First-principles data

With DFT (r2SCAN), we obtain for slip by 1/2[110] on (001) in BN (F-43m) (between atomic planes 0.90 Å apart) (remark: not checked against measurements) a γus (normal relaxation only) of 14809 mJ/m², a fraction of the full slip at which the generalized stacking fault energy peaks, relaxed only along the normal of 0.5 and a τ_max (relaxed only along the normal) of 190.13 GPa.
With PBEsol + Landauer transport, we obtain for fluorite CoSi2 Σ11 (113)[1-10] STGB containing Ti substituted for Si (boundary loaded with 1.07 solute atoms per nm²) (remark: the same calculation in r2SCAN missed its lab check on pure metals' clean boundaries; may not be converged) a solute contribution to the specific grain boundary resistance of 0.28 fΩ m², an area-normalized resistance of 2.15 fΩ m², an electron reflection coefficient R (mean) of 63.6 % and a G/A (Landauer) of 0.2954 ×10¹⁵ S/m².
Calculations on the reaction CH3NH2* → CH3NH* + H* on Ni-terminated δ-Ni2Si(100) (axes b < a < c) with RPBE//rev-vdW-DF2 yield an activation barrier relative to the adsorbed reactant of 1.63 eV and a transition-state energy relative to the gas-phase reactant of 0.76 eV.
Calculations on the gas-phase reaction Zn(N(CH3)2)(C2H5) → ZnH(C2H5) + CH3NCH2 with r²SCAN-D4//PBE0-D3(BJ) (remark: the same calculation in ωB97M-V missed its lab check on main-group barriers) yield a single-step activation enthalpy at 298 K of 156.2 kJ/mol.
Calculations on Pca2₁ ZrO2 with 3.12% Ge on the cation sites (zero external stress, single Zr31GeO64 SQS cell, concerted ferroelectric switching via tetragonal geometry) with DFT (LDA) (remark: not checked against measurements) yield a transition-state energy for polarization switching, relative to the initial polar state of 23.4 meV per formula unit, a reaction energy of polarization switching, E_final − E_initial, without dopant rearrangement of 0.2 meV per formula unit and a switched charge density along c divided by two (Ps) of 52.4 μC/cm².
With transition-state theory on r²SCAN+rVV10, we obtain for the etch step (*Si)SiCl3 → *SiCl + SiCl2(g) (SiCl2 leaving; once the site has reacted with 2 HCl) on Si(100)-(2×1), with one Cl on each dimer atom (1.18 nm² cell) (remark: this method missed its lab check on barriers; includes the strain of a crowded layer) a log10[k(25 °C)/s⁻¹] for crossing the barrier of -15.6, a log10[k(250 °C)/s⁻¹] for crossing the barrier of -3.3 and a log10[k(600 °C)/s⁻¹] for crossing the barrier of 3.3.
With LC-ωPBE-D3(BJ)/SMD//B3LYP-D4, we obtain for the aqueous cleavage of the B-O bond of B(OH)2-OSi(OH)3 (a cluster model of borosilicate glass) by NH2OH (by its O) (3 extra explicit H2O, [etchant] = 1 M, associative pathway) (remark: this method missed its lab check) a free energy of the pre-reaction complex with respect to the isolated reactants at 25 °C of 16.2 kJ/mol, a ΔG‡(TS1) vs. separated reactants (B–O formation, 25 °C) of 39.8 kJ/mol, a relative Gibbs energy of intermediate 1 (adduct, 25 °C, separated reactants = 0) of 0.1 kJ/mol, a relative free energy of the second transition structure (H transfer) at 25 °C, with the sum of the isolated reactants set to zero of 46.2 kJ/mol, a G(INT2, adduct) − G(separated reactants) at 25 °C of 47.3 kJ/mol and a free energy at 25 °C of the third activated complex (cleavage of the B-O bond) with the separated reactants taken as zero of 52.3 kJ/mol.
Calculations on gaseous MoCpBr2⁻ (triplet, anion of: dibromo(cyclopentadienyl)molybdenum) with PBE0-D3(BJ)//ωB97X-D3(BJ) (remark: the singlet is spin-contaminated, so the true gap may differ much) yield a triplet-to-singlet electronic energy change of 0.32 eV.
Calculations on ZrO2 in the monoclinic P21/c phase (coherent with the (111) plane of the polar phase at +2% biaxial strain, in its own most stable orientation) with r²SCAN+rVV10 yield a volume per cation of 33.93 Å3 and a σ∥ (mean in-plane stress, tensile positive) of -1.7 GPa.
With HSE06-D3//r²SCAN+rVV10, we obtain for H2S at the H-terminated 4H-SiC(0001) surface, one H atom per topmost Si (undissociated, 1.02 molecules/nm²) (remark: not checked against measurements) a binding energy to the surface (negative if bound) of -0.18 eV.
With PW6B95-D3(BJ)//ωB97X-D3(BJ), we obtain for the gas-phase abstraction Co(tmeda)Cl2 + H → Co(tmeda)Cl + HCl (tmeda: tetramethylethylenediamine) (remark: the same calculation in ωB97M-V missed its lab check on transition metals' reaction enthalpies) a heat of reaction ΔH at 298 K of -17.1 kJ/mol.
Calculations on an O vacancy near the interface of amorphous HfO2 on amorphous InGaZn4O7 (1.0 Å into the amorphous HfO2 from interface 1) with hybrid DFT (HSE06) (remark: one site in one model; one charge is only metastable; the defect moves or rebonds away from this site; a lower structure may be missing; this method missed its lab check) yield a defect level (+2/+1) above EV of a-InGaZn4O7 of 5.23 eV and a defect level (+2/0) above EV of a-InGaZn4O7 of 3.93 eV.
With HSE06-D3(BJ)//r²SCAN+rVV10 with a CCSD(T) cluster correction, we obtain for the etch step (*NH)(*O)2SiF + HF(g) + H2O(g) → (*NH)(*O)SiF2 + *OH + H2O(g) (HF breaking the Si-O back bond, with H2O as the proton's relay; NH in place of one of the site's O neighbours) on α-cristobalite SiO2(101) at a single-silanol coverage of 4.9 groups/nm² (periodic slab with a lateral area of 1.63 nm²) (remark: r2SCAN+rVV10 missed its lab check on barriers) an activation energy Ea with respect to the adsorbed reactant state of 1.20 eV, an E(TS) − E(separated reactants) of 0.13 eV and a ΔE‡_rev (adsorbed products → TS) of 0.54 eV.
With DD-r²SCAN, we obtain for a silicon vacancy in beta-trisilicon tetranitride (#176) (charge-state-specific ground-state geometry) (remark: not checked against measurements) a charge-state transition level (-1/-2) referenced to the VBM of 2.30 eV, a ∂(ε(-1/-2) − E_VBM)/∂P of 1 meV/GPa and a d[EC − ε(-1/-2)]/dP of 13 meV/GPa.
Calculations on one K atom on free-standing monolayer h-BN with a six-atom hole (one ring) (at the highest point of the minimum-energy path through the sheet) with r²SCAN+rVV10 (remark: the saddle is unconfirmed) yield a sheet deformation energy of 0.62 eV.
With PBE0-D3(BJ)//ωB97X-D3(BJ), we obtain for the gas-phase dissociative electron attachment e⁻ + SiH3(nBu) → SiH3 + nBu⁻ (remark: not checked against measurements) a thermochemical reaction threshold ΔE(0 K) of 3.62 eV.
With DFT (PBEsol), we obtain for interfacial Co in the Rh(111)/Ti-TiN(111) coincidence interface (Ti-terminated TiN) (1.00 nm² of interface per solute atom, surface cell ratio 16:13, relative rotation 13.9°, residual TiN strain -0.4% / -0.4%) (remark: not checked against measurements; an idealized interface, with no sites tried inside the TiN) a segregation energy at the most stable site, relative to a substitutional site in bulk Rh (negative = favorable segregation) of -0.07 eV.
Calculations on a substitutional indium atom in wolfram with RPBE (remark: the same calculation in PBEsol missed its lab check) yield an Ω_rel of 3.9 Å3, a slope of the defect formation energy versus biaxial strain in the (110) plane (tensile positive) of -85 meV/% and a slope of defect formation energy vs. axial tensile strain, uniaxial stress in the [100] direction of -32 meV/%.
Calculations on interstitial oxygen in CaAl2 (#227) with RPBE + defect scattering theory (remark: not checked against measurements) yield a residual resistivity per atomic percent in the dilute limit of 11.3 μΩ cm per at.%.
With r²SCAN + T-matrix and Boltzmann transport, we obtain for interstitial fluorine in gallium mononitride (defects of charge -1 at 1×10²⁰ cm⁻³, no scattering by free electrons or holes, mean over crystal directions) (remark: this method missed its lab check on dopants that give free carriers; the defect's scattering is probably a little low) a reduction in lattice thermal conductivity at 300 K of 32 % and a Δ(1/κ) at 300 K of 2.0 m K/kW.
Calculations on the reaction [C5H7O2]* + Ru(tmm)(CO)3 → [C5H7O2]Ru(tmm)(CO)2* + CO (Ru(tmm)(CO)3 = tricarbonyl(trimethylenemethane)ruthenium) at a full inhibitor layer of acetylacetone (enol) (bound by Hacac + OH* → C5H7O2* + H2O; 3.1 per nm²) on a-Ta2O5 with an OH site density of 4.7 sites/nm² (1.27 nm² supercell, gas pressure 10 Pa) with transition-state theory on ωB97M-V//r²SCAN+rVV10 (remark: not checked against measurements; an unconfirmed saddle; one patch of a glass that a learned potential made; the slab has a lower form; with estimated vibrations) yield a log10(r_net / s⁻¹) per site at 150 °C, competing reactions neglected of -18.6, a log10(r_net / s⁻¹) per site at 250 °C, competing reactions neglected of -15.2 and a log10(r_net / s⁻¹) per site at 350 °C, competing reactions neglected of -12.8.
With ωB97M-V//ωB97X-D3(BJ), we obtain for the gas-phase dissociative ionization e⁻ + LaMe3 → LaMe2⁺ + CH3 + 2 e⁻ (remark: not checked against measurements) a thermochemical reaction threshold ΔE(0 K) of 7.93 eV.
Calculations on the gas-phase dissociative electron attachment e⁻ + ZnEtI → ZnI⁻ + C2H5 with PBE0-D3(BJ)//ωB97X-D3(BJ) (remark: not checked against measurements) yield a thermochemical reaction threshold ΔE(0 K) of 0.45 eV.
Calculations on electron-impact cracking of TeCl(NH2) gas to TeCl⁺ + NH2 + 2e⁻ with r²SCAN-D4//ωB97X-D3(BJ) (remark: not checked against measurements) yield a thermochemical reaction threshold ΔE(0 K) of 11.01 eV.